DFT results

When AlB3NP3 [Pm] is calculated with HSE06 (remark: doubtful: it includes the strain energy of another functional's geometry), the energy of formation is -0.17 eV/atom.

When HfTiPtS6 [P3m1] is calculated with HSE06+D3(BJ) (remark: doubtful: it includes the strain energy of another functional's geometry), the energy of formation is -1.29 eV/atom.

We ran r2SCAN on KNiSbBr2Cl4 [C2, No. 5] and found that its energy of formation is -1.22 eV/atom.

When Sc6Pd2Ga3Sn [I4mm] is calculated with r2SCAN, the energy of formation is -0.73 eV/atom.

When Hf2TiSe4Te2 [C2/m] is calculated with HSE06+D3(BJ) (remark: doubtful: it includes the strain energy of another functional's geometry), the energy of formation is -1.23 eV/atom.

We ran LDA on Ge3PO4F3 [R3, No. 146] (remark: doubtful: it includes the strain energy of another functional's geometry) and found that its energy of formation is -2.09 eV/atom.

When NbW4Co5 [P4/mmm, No. 123] is calculated with PET-OMat-S (machine-learned potential), the energy of formation is 0.19 eV/atom.

When TaPt3 [Pm-3m, No. 221] is calculated with r2SCAN, the energy of formation is -0.57 eV/atom.